| Formula | Symmetry | Theory | Energy relative to the P$\bar{4}$m2 ordering [meV per atom] |
|---|---|---|---|
| orthorhombic ordered GaP$_{0.5}$As$_{0.5}$ | Ima2 | GFN1-xTB (tight binding) | 1.638 |